Computed values

- Ba₂Sn₈Sb [P1̄]: r2SCAN plasma frequency 3.49 eV, rms Fermi velocity 5.86 ×10⁵ m/s, resistivity times mean free path 26.0 ×10⁻¹⁶ Ω m², lowest plasma frequency 2.76 eV, highest plasma frequency 4.26 eV, resistivity times mean free path along best axis 18.6 ×10⁻¹⁶ Ω m²
- NbW3 [P4/mmm]: r2SCAN plasma frequency 6.97 eV, rms Fermi velocity 9.08 ×10⁵ m/s, resistivity times mean free path 10.5 ×10⁻¹⁶ Ω m², lowest plasma frequency 6.85 eV, highest plasma frequency 7.21 eV, resistivity times mean free path along best axis 9.65 ×10⁻¹⁶ Ω m²
- Ti₂VCuN [P4/mmm]: r2SCAN plasma frequency 2.78 eV, rms Fermi velocity 2.71 ×10⁵ m/s, resistivity times mean free path 17.9 ×10⁻¹⁶ Ω m², lowest plasma frequency 2.76 eV, highest plasma frequency 2.79 eV, resistivity times mean free path along best axis 17.0 ×10⁻¹⁶ Ω m²
- La₂Zn₃Si₆ [Cmcm]: r2SCAN plasma frequency 2.35 eV, rms Fermi velocity 4.01 ×10⁵ m/s, resistivity times mean free path 39.9 ×10⁻¹⁶ Ω m², lowest plasma frequency 1.61 eV, highest plasma frequency 2.67 eV, resistivity times mean free path along best axis 32.2 ×10⁻¹⁶ Ω m²
- Ti₃TlC [Pm3̄m]: r2SCAN plasma frequency 2.34 eV, rms Fermi velocity 2.38 ×10⁵ m/s, resistivity times mean free path 23.1 ×10⁻¹⁶ Ω m²
- YHf₂Co₂ [I4/mmm]: r2SCAN plasma frequency 3.57 eV, rms Fermi velocity 4.07 ×10⁵ m/s, resistivity times mean free path 16.5 ×10⁻¹⁶ Ω m², lowest plasma frequency 3.49 eV, highest plasma frequency 3.74 eV, resistivity times mean free path along best axis 14.3 ×10⁻¹⁶ Ω m²
- Mg₂Ag₅In₂ [Amm2]: r2SCAN plasma frequency 6.30 eV, rms Fermi velocity 13.0 ×10⁵ m/s, resistivity times mean free path 16.4 ×10⁻¹⁶ Ω m², lowest plasma frequency 5.22 eV, highest plasma frequency 6.78 eV, resistivity times mean free path along best axis 14.4 ×10⁻¹⁶ Ω m²
- SrRhZnSi₂ [I4̄m2]: r2SCAN plasma frequency 4.79 eV, rms Fermi velocity 5.51 ×10⁵ m/s, resistivity times mean free path 12.5 ×10⁻¹⁶ Ω m², lowest plasma frequency 4.77 eV, highest plasma frequency 4.84 eV, resistivity times mean free path along best axis 12.2 ×10⁻¹⁶ Ω m²